Simulation summary

Cr/Hf(0001) (single adatom, B step, triangular microfacet) by DFT (PBEsol) => d<sub>NN</sub>(Hf) at the step foot 2.58 Å, absolute value of the Hirshfeld magnetic moment at the step's foot 3.25 Bohr magnetons